With TASK, we obtain for a vacant O site near the interface of (001)-oriented monoclinic HfO2 on amorphous SiO2 (at a depth of 1.5 Å in monoclinic HfO2 from interface 1) (remark: one site in one model; one charge is only metastable; the same calculation in HSE06 missed its lab check) a transition level above valence band of monoclinic HfO2 (-1/-2) of 5.74 eV.